Compound, Space group, System, Theory, Remark, Quadrupole coupling eQVzz/h of ⁶⁹Ga [MHz], Net spin on the atom (in its Voronoi cell) [electrons]
hexagonal GaN, -, "As–Li complex (AsN–LiGa), charge +1, spin 1/2, about C1 symmetry, nucleus: Ga with 4 N at 1.90 to 1.97 Å, 3.22 Å from the atom with the most spin", PBEsol on HSE06 geometries, "a lower, rearranged state exists", -13.8, -0.001
beta-Ga2O3, C2/m, "Rh on Ga's site, charge +2, spin 1, on the Ga site with 6 O at a mean 2.00 Å, about Cs symmetry, nucleus: Ga with 4 O at 1.81 to 1.91 Å, 3.38 Å from the atom with the most spin, mean of 2 alike", r2SCAN on HSE06 geometries, -, 29.7, 0.001